| crystal | case | theory | remark | result |
|---|---|---|---|---|
| Al(acac)Cl* → AlCl* + acac* on the Al/Co-terminated CoAl(110) surface | acac: acetylacetonate | harmonic transition-state theory on r2SCAN+rVV10//rev-vdW-DF2 | the same calculation in rev-vdW-DF2 missed its lab check on barriers; the program warned about an electronic state; DFT didn't follow the whole path; the slab's lower magnetic state isn't used | decadic logarithm of the forward rate coefficient in s⁻¹ at 200 °C 5.9; decadic logarithm of the forward rate coefficient in s⁻¹ at 300 °C 7.3; decadic logarithm of the forward rate coefficient in s⁻¹ at 400 °C 8.2 |
| clean α-Al2O3(0001) surface | surface O atom (bonded to 3 Al, and to Ga of the adsorbate; 0.1 Å above the adsorbate-free surface's top heavy atom; one of 2 alike) beside reacted GaEt3 (split into C4H10Ga (on Al and O) and C2H5 (on Al)), coverage = 0.73/nm2 | r2SCAN on r2SCAN+rVV10 geometries | other products may be lower | ground-state QTAIM charge of O -1.55 e; Bader charge on O in the core-hole state, including the charge of the hole -0.92 e |